Computed values

[LDA] intermetallic FePtCoNi5 in No. 123: density of states within about 0.2 eV of the Fermi level = 1.254 states/eV per atom, spin polarisation near the Fermi level = -61.09 %, largest spin moment on one atom = 2.738 μB